Ba2CaGa2Al2 (Immm) | r²SCAN | formation energy -0.4 eV/atom
orthorhombic CsAuThTe₃ (Cmcm, #63) | r2SCAN+rVV10 | formation energy -1.2 eV/atom
monoclinic Li₃FeN₂ (Pm, #6) | r²SCAN | formation energy -0.5 eV/atom
tetragonal BaZnSbAs (P4/nmm, #129) | r²SCAN | formation energy -0.8 eV/atom